vdW-DF-C09 run on O6Pb2SnZr (space group P4mm, no. 99) finished: calculated min. direct gap = 2.434 eV
PET-MAD-S 1.6 (machine-learned potential) run on Ag6SbSn (space group Pmm2, no. 25) finished: ΔH_f = 0.04 eV/atom
WC run on rock-salt SbY finished: calculated band-gap energy = 0.00 eV
r2SCAN meta-GGA run on AsIn2Sb (space group P-4m2, no. 115) finished: V/N = 31.8 A^3/atom
r2SCAN meta-GGA run on FHY (space group F-43m, no. 216), at 12 GPa (remark: without LO-TO splitting) finished: top zone-centre optical mode = 1089 1/cm
DFT (PBEsol) run on K2NbO6Ta (space group Pm, no. 6), biaxial ε_∥ = -1.5%, (001) plane finished: distance from potassium to the furthest atom in its first coordination sphere = 2.916 Å, out-of-plane strain normal to (001) = 1.677 %
HSE03 run on CdPTe3 (space group R-3, no. 148) finished: calculated band-gap energy = 0.90 eV
MACE-MPA-0 (machine-learned potential) run on HfO4W (space group C2/m, no. 12) (remark: doubtful: it relaxed to a cell whose proportions differ from the given one's by over 8%) finished: lowest optical-branch frequency at the BZ center (negative for an imaginary mode) = 56.88 1/cm
DFT (PBE) run on HfSe4V (space group Pc, no. 7) (remark: doubtful: it includes the strain energy of another functional's geometry) finished: ΔH_f = -0.80 eV/atom
DFT (PBE) run on CMo2N3Nb2 (space group P2/m, no. 10), under uniaxial strain of -2% in the [010] direction finished: V/N = 10.3 A^3/atom
DFT (PBE) run on Sr4AlSbO8 (space group C2/m) finished: ΔH_f = -2.56 eV/atom
DFT (PBEsol) run on SrBaTi2O6 (space group P4/mmm) finished: density ρ = 5.675 g/cm3, mean distance to the closest neighbouring atom = 2.118 Å, a-axis length = 3.936 Å, c-axis lattice parameter = 7.868 Å, average distance from the Ti site to its 6 nearest neighbors = 1.968 Å
r2SCAN meta-GGA run on CoRu7 (space group Pmmm, no. 47) (remark: doubtful: it includes the strain energy of another functional's geometry) finished: ΔH_f = 0.15 eV/atom
optB88-vdW run on MoTe4W (space group Pmma, no. 51) finished: lowest optical-branch frequency at the BZ center (negative for an imaginary mode) = 18.40 1/cm
DFT (PBEsol) run on Pt3PdGe2Si2 (space group Pm), +2% biaxial strain in the (001) plane finished: density of states within about 0.2 eV of the Fermi energy = 0.239 states/eV per atom, elastic strain energy = 7.950 meV/atom, average in-plane normal stress (+ tensile, − compressive) = 4.330 GPa
DFT (PBE) run on Ga2PSb (space group P3m1, no. 156), at the lattice parameters of Al2PSb finished: density of states within about 0.2 eV of the Fermi energy = 0.057 states/eV per atom